Simulation summary

ThFe2GeC in Cmcm by mBJ → computed band gap in mBJ 0.00 eV
monoclinic Cu2NiCl6 in #12, (001) surface by r²SCAN+U → surface energy 0.03 J/m2
orthorhombic Co6Ga5Ge in #65 by r²SCAN → volume 11.7 Å³/atom
AlMoSiO5 in Pmc21 by r²SCAN → volume 11.8 Å³/atom
tetragonal LiV2O2F2 in #109 by a study of an altermagnet's splitting in HSE06 (with r²SCAN+U's k-mesh correction) (remark: from a coarse k-mesh) → mean altermagnetic splitting in HSE06 0.021 eV
Zn2MnSnO6 in R3 by r²SCAN+U+rVV10 → volume 10.5 Å³/atom
orthorhombic Zn2FeScO5 in #26 by r²SCAN+U → formation energy -2.31 eV/atom
tetragonal NbMoMnB2 in #127, (212) surface by r²SCAN → work function 4.20 eV